Task: estimate the optB88-vdW//rev-vdW-DF2 result for the reaction Rh(CH2CHCH2)3(g) + 1/2 [Al(N(CH3)2)3]2(g) → RhAl(s) + 3 CH3CHCH2(g) + 3 HCN(g) + 3 CH4(g) (remark: this method missed its lab check, putting depositions too far uphill).
Answer: electronic reaction energy 1.57 eV, reaction free energy with each gas at 1 bar (200 °C) -4.83 eV, reaction free energy with each gas at 1 bar (300 °C) -6.03 eV and reaction free energy with each gas at 1 bar (400 °C) -7.22 eV

Q: What does optB88-vdW//rev-vdW-DF2 give for the CH2C(O)CCHCHC + O → CHC(O)CCHCHC + OH reaction with all species adsorbed on Rh(211) (remark: the same calculation in rev-vdW-DF2 missed its lab check)?
A: The activation barrier from the separately adsorbed reactants is 1.40 eV.

Task: estimate the HSE06 ΔSCF on r2SCAN+rVV10 geometries result for a Cl atom (bonded to B; accepting an H bond from O; one of 2 alike) of intact adsorbed BCl3 on amorphous HfO2 with 6.7 OH per nm² (coverage 0.84 per nm²) (remark: not checked against measurements; one small patch, and a learned potential made the glass; a bond of the surface opens).
Answer: core-level Cl 2p3/2 binding-energy shift (relative to Cl bonded to B in gaseous BCl3) -2.91 eV

Q: What does r2SCAN-D4//ωB97X-D3(BJ) give for the gas-phase dissociative electron attachment e⁻ + Fe(CO)2(NO)2 → Fe(CO)(NO)2⁻ + CO (remark: not checked against measurements)?
A: The thermochemical threshold energy at 0 K is -0.01 eV.

Q: What does r2SCAN+rVV10 give for the etch step HF(g) → F (on 1 Ga) + H (on 1 O) (HF splitting its H-F bond, starting over Ga and O) on fluorinated β-Ga2O3(010), with 2.9 terminal F and 8.7 bridging F per nm² (cell area 1.37 nm²) (remark: not checked against measurements; the surface is metastable, as it has a lower form)?
A: The adsorption energy before reaction (negative if bound) is -1.39 eV, the reaction energy (from the separated reactants to the product) is -0.60 eV and the energy of the same dissociation (from the separated reactants to its lowest product found, which may be bonded otherwise than in the equation) is -0.96 eV.

Q: What does r2SCAN+rVV10 give for the etch step (*N)2SiF2 + H2O(g) → (*N)SiF2(OH) + *NH (H2O breaking the Si-N back bond; once the site has reacted with 1 HF; the site also has a dative bond to *NH2) on β-Si3N4(0001) passivated by 6.0 NH2 and 6.0 NH per nm² (1.50 nm² supercell)?
A: The zero-point correction to the activation barrier (from the adsorbed state) is -0.06 eV, the zero-point correction to the transition-state energy (relative to the separated reactants) is 0.04 eV, the zero-point correction to the adsorption energy before reaction is 0.1 eV and the zero-point correction to the reaction energy (from the separated reactants to the product) is 0.12 eV.

Q: What does LAK on r2SCAN geometries give for an O atom (bonded to 2 Ga and 1 Zn; 3.64 Å from the defect) at interstitial H (charge -1; as H on metal; nearest metals Zn at 1.7 Å, Ga at 1.9 Å, Ga at 2.5 Å, Ga at 2.8 Å and Zn at 3.1 Å) in amorphous In-Ga-Zn-O (In:Ga:Zn = 1:2:1) (remark: such values missed their lab check; a learned potential made the glass; usually not the lowest form at this charge; includes a lasting rearrangement of the glass)?
A: The quadrupole coupling C_Q of ¹⁷O is 5.27 MHz.

Task: estimate the LAK on r2SCAN geometries result for a Ga atom (bonded to 4 O; 3.51 Å from the defect) at interstitial H (charge -1; as H on metal; nearest metals Zn at 1.7 Å, Zn at 1.9 Å, In at 2.2 Å, Zn at 2.7 Å and Ga at 3.5 Å) in amorphous In-Ga-Zn-O (In:Ga:Zn = 1:1:2) (remark: such values missed their lab check; a learned potential made the glass; usually not the lowest form at this charge).
Answer: quadrupole coupling C_Q of ⁷¹Ga 16.3 MHz